Simulation summary

| Compound | Functional | Remark | Thermochemical threshold energy at 0 K [eV] |
|---|---|---|---|
| AlCl2(NH3) + Cl⁻ channel of DEA to gaseous AlCl3(NH3) | PBE0-D3(BJ)//ωB97X-D3(BJ) | not checked against measurements | 1.69 |
| electron-induced heterolytic dissociation BH(CO) → BH⁻ + CO⁺ in the gas phase | B2GP-PLYP-D3(BJ)//ωB97X-D3(BJ) | not checked against measurements | 15.88 |
| gas-phase dissociative electron attachment e⁻ + Ge(NMe2)3 → Ge(NMe2)2⁻ + NMe2 | PBE0-D3(BJ)//ωB97X-D3(BJ) | not checked against measurements | 0.94 |
| dissociative (e,2e) ionization of gas-phase BH$_{3}$(AsH$_{3}$) to AsH$_{3}$⁺ and neutral BH$_{3}$ | PBE0-D3(BJ)//ωB97X-D3(BJ) | not checked against measurements | 10.52 |
| gas-phase reaction e + LiCl → Cl⁺ + Li + 2e | PBE0-D3(BJ)//ωB97X-D3(BJ) | not checked against measurements | 17.60 |
| the gas-phase dissociative ionization e⁻ + MgCp(SMe) → Mg(SMe)⁺ + Cp + 2 e⁻ | ωB97M-V//ωB97X-D3(BJ) | not checked against measurements | 10.58 |
| the gas-phase ion-pair formation e⁻ + AlMe2(iPr) → AlMe(iPr)⁺ + CH3⁻ + e⁻ | CCSD(T)//ωB97X-D3(BJ) | not checked against measurements | 9.54 |
| electron-induced dipolar dissociation of gaseous RuF2(CO)2 into F⁻ and RuF(CO)2⁺ | r2SCAN-D4//ωB97X-D3(BJ) | not checked against measurements; a ground state's spin is unsure | 9.46 |
| gas-phase dissociative electron attachment e⁻ + AlMe(OtBu) → AlMe + OtBu⁻ | r2SCAN-D4//ωB97X-D3(BJ) | not checked against measurements | 1.87 |
| gas-phase dissociative ionization e⁻ + InMe2(OSiH3) → InMe2 + SiH3O⁺ (rearranged) + 2 e⁻ | PBE0-D3(BJ)//ωB97X-D3(BJ) | not checked against measurements | 10.40 |
| gas-phase dissociative ionization e⁻ + TeH(SMe) → TeH⁺ + SMe + 2 e⁻ | CCSD(T)//ωB97X-D3(BJ) | not checked against measurements | 11.02 |
| the gas-phase dissociative ionization e⁻ + Ti(OH)4 → Ti(OH)3⁺ + OH + 2 e⁻ | ωB97M-V//ωB97X-D3(BJ) | not checked against measurements | 11.81 |
| gas-phase EI fragmentation pathway CFClBrI + e⁻ → CFClI + Br⁺ + 2e⁻ | CCSD(T)//ωB97X-D3(BJ) | - | 14.14 |
| gas-phase ion-pair formation e⁻ + GaMe2(NCO) → GaMe(NCO)⁺ + CH3⁻ + e⁻ | PBE0-D3(BJ)//ωB97X-D3(BJ) | not checked against measurements | 10.12 |
| H⁻ production by DEA to gas-phase CdH$_{2}$ with CdH as the neutral fragment | r2SCAN-D4//ωB97X-D3(BJ) | not checked against measurements | 2.28 |
| Cl⁻ + Si(GeH$_{3}$)Cl$_{2}$⁺ ion-pair channel of gas-phase Si(GeH$_{3}$)Cl$_{3}$ under electron impact | ωB97M-V//ωB97X-D3(BJ) | not checked against measurements | 8.19 |